Simulation summary

## amorphous oxide of In and Ga in the atomic ratio 1:5, H atom (neighbours Ga at 1.67 Å (which has 4 O), Ga at 1.90 Å (4 O); nearest O at 2.28 and 2.36 Å) at an O vacancy holding two H (charge 0; as two H on metals; the missing O was bonded to 3 Ga; nearest metals Ga at 2.0 Å, Ga at 2.1 Å, Ga at 2.5 Å, Ga at 3.4 Å and In at 3.5 Å)
DFT-r2SCAN results
remark: such values missed their lab check, which had only other elements; a learned potential made the glass
quadrupole coupling C_Q of ²H: 0.047 MHz
field-gradient asymmetry η: 0.62